r²SCAN+rVV10 gives Cr(N2H5)2(SO4)2 (chromous hydrazine sulfate) [P-1, triclinic] a Cr RMS displacement per axis at 0 K of 0.048 Å, a N RMS displacement per axis at 0 K of 0.064 Å, a H RMS displacement per axis at 0 K of 0.133 Å, a S RMS displacement per axis at 0 K of 0.046 Å and an O RMS displacement per axis at 0 K of 0.066 Å.
HSE06 gives Mg1 O6 Ti1 W1 [P-31c, trigonal] an electronic dielectric constant of 4.60, an optical refractive index of 2.14, a birefringence of 0.439, a below-bandgap Fresnel reflectance of 0.133 and a high-frequency polarizability α∞ of 12.9 Å³ per formula unit.
r²SCAN and r²SCAN+rVV10 predicts that AuSbTe [C2/c] has a highest polar LO phonon frequency of 167 cm^-1.
r²SCAN+U gives ZnScCrO4 [Imma] an average on-site IFC (Zn) of 150 N/m, an average on-site IFC (Sc) of 289 N/m, an average on-site IFC (Cr) of 346 N/m and an average on-site IFC (O) of 216 N/m.
r2SCAN gives Hf2 Ni1 [I4/mcm, tetragonal] a Hf RMS displacement per axis at 298 K of 0.084 Å and a Ni RMS displacement per axis at 298 K of 0.086 Å.
r2SCAN gives Mg2C3 [Pnnm] an average on-site IFC (Mg) of 128 N/m and an average on-site IFC (C) of 484 N/m.
r²SCAN+rVV10 predicts that As1 S2 [C2/m, monoclinic] (remark: has imaginary modes) has a largest imaginary phonon frequency of -120 cm^-1 and a maximum phonon frequency of 486 cm^-1.
r²SCAN + SOC predicts that holes in BaPd [Cmcm] (remark: The undoped crystal's own electrons and holes change the coefficient by 10 μV/K or more up to 10²⁰ per cm³ at 300 K, up to 10²¹ at 600 K and up to 10²¹ at 900 K, and the second set's often at heavier doping and lower temperature too. Those values hang on the overlap, and on giving electrons and holes the same relaxation time) has a S at carrier concentration 1e+18 cm⁻³ and T = 300 K of 28 μV K⁻¹, a S at carrier concentration 1e+19 cm⁻³ and T = 300 K of 29 μV K⁻¹, a S at carrier concentration 1e+20 cm⁻³ and T = 300 K of 33 μV K⁻¹ and a S at carrier concentration 1e+21 cm⁻³ and T = 300 K of 30 μV K⁻¹.
r2SCAN gives Hf2 Ni4 Sb4 Ti1 [I-42m, tetragonal] a peak electromechanical coupling k² of the shear thickness mode of 0.1 %, a highest transverse thin-film piezoelectric coefficient e31,f of 0.15 C/m2 and a (e31,f²/ε)_max of 0.11 GPa.
HSE06 gives KSc(SO4)2 [P-3m1] an electronic dielectric constant of 2.42, an optical refractive index of 1.56, a birefringence of 0.031, a below-bandgap Fresnel reflectance of 0.047 and a high-frequency polarizability α∞ of 13.8 Å³ per formula unit. As measured, KSc(SO4)2 (phase not stated) has a refractive index of 1.528 (single crystal, at 589 nm, in the basal plane, crystals regarded as uniaxial positive).
r2SCAN gives Al4 Cu1 In1 S8 [R3m, rhombohedral] a Cu RMS displacement per axis at 0 K of 0.050 Å, an In RMS displacement per axis at 0 K of 0.039 Å, an Al RMS displacement per axis at 0 K of 0.053 Å and a S RMS displacement per axis at 0 K of 0.048 Å.
r2SCAN predicts that B-Nb2O5 [C2/c] has an electronic dielectric constant of 5.65, an ε_ion of 29.4, an optical refractive index of 2.38, a birefringence of 0.293, a below-bandgap Fresnel reflectance of 0.166 and a high-frequency polarizability α∞ of 12.3 Å³ per formula unit. In experiments on it, the refractive index is 2.64 (B, at 632.8 nm).
r2SCAN predicts that Cu2GeF6 [P42/mnm] (remark: has imaginary modes; may be too low, without LO-TO splitting) has a maximum phonon frequency of 585 cm^-1.
r2SCAN predicts that Bi1 In1 Ir1 O6 [P-31c, trigonal] has a Bi RMS displacement per axis at 0 K of 0.034 Å, an In RMS displacement per axis at 0 K of 0.036 Å, an Ir RMS displacement per axis at 0 K of 0.028 Å and an O RMS displacement per axis at 0 K of 0.059 Å.
HSE06 predicts that Cs2MnF5 [P4/mmm] has an electronic dielectric constant of 2.09, an optical refractive index of 1.45, a birefringence of 0.012, a below-bandgap Fresnel reflectance of 0.033 and a high-frequency polarizability α∞ of 11.1 Å³ per formula unit.
r²SCAN+rVV10 gives Mn1 Na6 Te4 [P6_3mc, hexagonal] a vib. free energy (50 K) of 20 meV/atom, a vib. free energy (100 K) of 14 meV/atom, a vib. free energy (200 K) of -14 meV/atom, a vib. free energy (298 K) of -53 meV/atom, a vib. free energy (600 K) of -217 meV/atom and a vib. free energy (1000 K) of -494 meV/atom.